{"formula": "hexagonal AuSrP (11-20)", "sg": "P-6m2", "case": "6.4 Å film", "xc": "vdW-DF2", "remark": "doubtful: it includes the strain energy of another functional's geometry", "surface energy [J/m2]": 0.81}
{"formula": "tetragonal Pd4Te (001)", "sg": "P-421c", "case": "8.6 Å film", "xc": "rVV10", "remark": "doubtful: it includes the strain energy of another functional's geometry", "surface energy [J/m2]": 1.14}
{"formula": "trigonal CuRh3Ti2 (10-10)", "sg": "P-3m1", "case": "11.1 Å film", "xc": "HSE06 hybrid DFT", "remark": "doubtful: it includes the strain energy of another functional's geometry", "surface energy [J/m2]": 2.43}
{"formula": "V5Ge", "sg": "Cmmm", "case": "(010) surface, 12.2 Å film", "xc": "DFT (PBEsol)", "surface energy [J/m2]": 3.27}
{"formula": "tetragonal CuNi2Co (110)", "sg": "P4/mmm", "case": "3.5 Å film", "xc": "DFT (PBEsol)", "surface energy [J/m2]": 2.51}
{"formula": "orthorhombic Pb4CaS5 (001)", "sg": "Immm", "case": "10.4 Å film", "xc": "HSEsol", "remark": "doubtful: it includes the strain energy of another functional's geometry", "surface energy [J/m2]": 0.63}
{"formula": "tetragonal CrK2FrO4 (100)", "sg": "I-42m", "case": "6.4 Å film", "xc": "r2SCAN meta-GGA", "surface energy [J/m2]": 0.30}
{"formula": "monoclinic Zn8PdCa3 (100)", "sg": "C2/m", "case": "13.1 Å film", "xc": "HSE06 hybrid DFT", "remark": "doubtful: it includes the strain energy of another functional's geometry", "surface energy [J/m2]": 0.79}
{"formula": "GaAlAsSb", "sg": "Cm", "case": "(010) surface, 5.3 Å film", "xc": "PET-MAD-S 1.6 (machine-learned potential)", "surface energy [J/m2]": 0.22}
{"formula": "Zr2N", "sg": "P-3m1", "case": "(10-10) surface, 14.1 Å film", "xc": "WC", "remark": "doubtful: it includes the strain energy of another functional's geometry", "surface energy [J/m2]": 2.41}
{"formula": "orthorhombic CoZrGe (010)", "sg": "Pnma", "case": "9.7 Å film", "xc": "r2SCAN+rVV10", "surface energy [J/m2]": 2.54}
{"formula": "orthorhombic TaTiB3 (001)", "sg": "Cmcm", "case": "6.1 Å film", "xc": "HSE03", "remark": "doubtful: it includes the strain energy of another functional's geometry", "surface energy [J/m2]": 4.01}